Computed values

At the r2SCAN+D3(BJ) level, NbMo3S2Se6 [P-6m2] shows a formation energy of -0.86 eV atom⁻¹.
According to TM, HfTiSnS6 [Cm, #8] (remark: doubtful: it includes the strain energy of another functional's geometry) has a formation energy of -1.18 eV atom⁻¹.